formula & symmetry & case & theory & result \\
\hline
Fr₂Li₃IBr₄ & Cm, monoclinic & - & DFT (r2SCAN) & highest zone-centre vibration of the computed cell 331.7 cm⁻¹; energy of mixing from Fr2Li3I5 and Fr2Li3Br5 in the C2/m structure 3.059 meV/atom \\
InAl3P2As2 & Cmm2 & - & DFT (PBEsol) & highest zone-centre vibration of the computed cell 407.1 cm⁻¹ \\
gallium(II) bromide & C2/m, monoclinic & - & rVV10 & highest zone-centre vibration of the computed cell 294.0 cm⁻¹ \\
CuAlW₂O₈ & C2/c, monoclinic & - & hybrid DFT (HSE06) & highest zone-centre vibration of the computed cell 938.1 cm⁻¹ \\
In₃NPAs & Cm, monoclinic & - & DFT (PBEsol) & highest zone-centre vibration of the computed cell 502.8 cm⁻¹ \\
NbVF₆ & I4/mmm, tetragonal & biaxially strained by +3% in the (001) plane & DFT (r2SCAN) & highest zone-centre vibration of the computed cell 571.3 cm⁻¹; largest spin moment on one atom 2.301 μB; energy relative to the unstrained cell 21.05 meV/atom; mean in-plane stress, positive in tension 6.324 GPa \\
Ba₂CdAs₂ & Cmc2₁, orthorhombic & - & MACE-MPA-0 (machine-learned potential) & highest zone-centre vibration of the computed cell 150.2 cm⁻¹ \\
SnO2 & Ibam & - & DFT (PBEsol) & highest zone-centre vibration of the computed cell 846.6 cm⁻¹ \\
B2 ZrRu & - & - & SevenNet-0 (machine-learned potential) & highest zone-centre vibration of the computed cell 149.1 cm⁻¹ \\
LaFCl2 & R3m & - & SevenNet-l3i5+D3(BJ) (machine-learned potential) & highest zone-centre vibration of the computed cell 357.5 cm⁻¹ \\
chalcopyrite lithium indium ditelluride & - & - & DFT (LDA) & highest zone-centre vibration of the computed cell 358.4 cm⁻¹ \\
BeZnBr₄ & I222, orthorhombic & - & r2SCAN+D3(BJ) & highest zone-centre vibration of the computed cell 493.7 cm⁻¹ \\
ordered Mo₀.₂₅W₀.₇₅S₃ & P4, tetragonal & - & HSE06+D3 & highest zone-centre vibration of the computed cell 587.5 cm⁻¹ \\
CuAgZnSiTe₄ & I4̄, tetragonal & - & SOGGA & highest zone-centre vibration of the computed cell 344.2 cm⁻¹ \\
Na₂HOCl & P2₁/m, monoclinic & - & DFT (PBEsol) & highest zone-centre vibration of the computed cell 3624 cm⁻¹ \\
PtGeS & P2₁3, cubic & - & DFT (PBEsol) & highest zone-centre vibration of the computed cell 348.4 cm⁻¹; Poisson's ratio (Hill average) 0.268; longitudinal speed of sound in a polycrystal 5.193 km/s; transverse speed of sound in a polycrystal 2.925 km/s; elastic Debye temperature 378.5 K \\